Compound  Space group  System  Method  Remark  Result
the aqueous cleavage of the Ge-Ge bond of GeH2(GeH3)-GeH3 (a cluster model of germanium) by HF with HCl  -  3 further explicit waters, etchant at 1 mol/L, its parts already together, direct path with no adduct  ωB97M-V/C-PCM//B3LYP-D4  this method missed its lab check  Gibbs energy of the reactant complex relative to the separated reactants (25 °C) 60.3 kJ/mol; Gibbs energy of the transition state relative to the separated reactants (Ge-F forms, Ge-Ge breaks and 2 H transfers, 25 °C) 173.8 kJ/mol; Gibbs energy of the product complex relative to the separated reactants (25 °C) 39.9 kJ/mol
amorphous oxide with a metal composition of In:Ga:Zn = 3:1:2  -  Zn atom (bonded to 5 O at 1.94 to 2.49 Å), defect-free quenched configuration #6  HSE06 on r2SCAN geometries  such values missed their lab check; a learned potential made the glass  quadrupole coupling C_Q of ⁶⁷Zn -14.3 MHz
decomposition of surface-bound CH3CH(CH3)CHC(CH3)CH3 to surface-bound CH3C(CH3)CHC(CH3)CH3 and hydrogen adatom on Ru(0001)  -  -  rev-vdW-DF2  not checked against measurements  reaction energy (each species adsorbed separately) -0.55 eV
amorphous In-Ga-Zn oxide (In:Ga:Zn = 1:1:4)  -  Zn atom (bonded to 4 O; 3.32 Å from the defect) at an O vacancy (charge +2; the missing O was bonded to 4 Zn; nearest metals Zn at 2.0 Å, Zn at 2.1 Å, Zn at 2.2 Å, Zn at 2.8 Å and Zn at 3.3 Å)  LAK on r2SCAN geometries  such values missed their lab check; a learned potential made the glass  quadrupole coupling C_Q of ⁶⁷Zn -20.0 MHz
InGaZnO4  P2/m  Li on Zn's site next to Zn on Ga's site, with its cations ordered, in its lowest form at each charge  HSE06 hybrid DFT  not checked against measurements  relaxation volume (charge -1, Fermi level at the valence band top) 1.5 Å³; relaxation volume (charge -1, Fermi level at the conduction band bottom) -2.2 Å³
Pt(111) with 5.6 Cl per nm² on its terrace  -  etch step *PtCl2 + *Cl → PtCl3(g) (the Pt is an adatom, and takes Cl from the terrace), 1.07 nm² cell  r2SCAN+rVV10  its electronic state is in doubt  zero-point correction to the activation barrier -0.01 eV
Zn-Hf co-doped wurtzite Al0.67Sc0.33N with 8.33% Zn and 8.33% Hf on the cation sites  -  fully relaxed, single Al24Sc16Hf4Zn4N48 SQS, single domain  DFT (PBEsol)  the same calculation in r2SCAN+rVV10 missed its lab check; uncertain, as one strain is very soft; functionals disagree widely  piezoelectric constant d33 93.7 pm/V
R3m InGaZnO4 with Sc substituted for 6.25% of the In atoms (7.7×10²⁰ cm⁻³)  -  layered Ga/Zn ordering, periodically repeated neutral impurities, r2SCAN lattice of the pure host crystal, spin-orbit coupling not included  TASK on r2SCAN geometries  the same calculation in HSE06 missed its lab check  calculated change in the band gap on doping (between the host-like band edges) 0.070 eV
amorphous In-Ga-Zn oxide (In:Ga:Zn = 10:1:1)  -  O atom (bonded to 4 In at 2.14 to 2.22 Å), defect-free, quenched sample 3  HSE06 on r2SCAN geometries  such values missed their lab check; a learned potential made the glass; the sign means little, as η is near 1  quadrupole coupling C_Q of ¹⁷O -1.74 MHz
an isolated pair of neutral Na and Kr atoms  -  lowest electronic state found, relative to the separate atoms  scalar-relativistic LDA  not checked against measurements  interaction energy (0.5 Å apart) 825.3 eV; interaction energy (0.6 Å apart) 484.6 eV; interaction energy (0.7 Å apart) 285.8 eV; interaction energy (0.8 Å apart) 173.4 eV; interaction energy (0.9 Å apart) 110.7 eV; interaction energy (1 Å apart) 74.34 eV
the reaction Al(CH3)3* + MoO2Cl2* → Al(CH3)3Cl* + MoO2Cl* on Mo(110)  -  -  rev-vdW-DF2  this method puts whole depositions too far uphill; a pose with a barely broken bond is lower  reaction energy (each species adsorbed separately) 0.82 eV
methylated amorphous SiO2 (a model of SiOCH), with 2.8 Si-CH3 and 1.4 OH per nm²  -  dimethylbis(methylcyclopentadienyl)hafnium adsorbed, 1.45 nm² cell, gas at 10 Pa  transition-state theory on ωB97M-V//r2SCAN+rVV10  not checked against measurements; one patch of a glass that a learned potential made; the slab may have a lower form  log10 of the equilibrium fractional coverage by the intact molecule, ignoring reactions (250 °C) -6.2
diamond cubic Si  Fd-3m  Sb on Si's site next to interstitial C, charge 0, spin 1/2, about Cs symmetry, nucleus: Si with 4 Si at 2.33 to 2.36 Å, 3.71 Å from the atom with the most spin, mean of 2 alike  r2SCAN on HSE06 geometries  -  net spin on the atom (in its Voronoi cell) 0.028 electrons
wurtzite AlN:In with 25% cation substitution and In columns running along the c axis  -  fully relaxed Al36In12N48 supercell  DFT (PBEsol)  -  static permittivity perpendicular to c (at fixed strain) 9.33; static permittivity along c (at fixed strain) 10.81
YCuPb  P63mc  r²SCAN geometry  r2SCAN + Boltzmann transport with a constant mean free path  this method missed its lab check; the mean Hall coefficient's sign depends on the scattering that is assumed; so anisotropic that a polycrystal's value can lie far from the mean  ordinary weak-field Hall coefficient at 295 K (negative if electron-like) (field along a) -32.8 ×10⁻¹⁰ m³/C; ordinary weak-field Hall coefficient at 295 K (negative if electron-like) (field along c) 6.60 ×10⁻¹⁰ m³/C; ordinary weak-field Hall coefficient at 295 K (negative if electron-like) (averaged over directions) -19.6 ×10⁻¹⁰ m³/C
the reaction RhF4* → RhF3* + F* on Rh(111)  -  -  harmonic transition-state theory on RPBE//rev-vdW-DF2  -  log10 of the forward rate constant in s⁻¹ (200 °C) 8.6; log10 of the forward rate constant in s⁻¹ (300 °C) 9.5; log10 of the forward rate constant in s⁻¹ (400 °C) 10.1; log10 of the backward rate constant in s⁻¹ (300 °C, per site at unit coverages) 8.7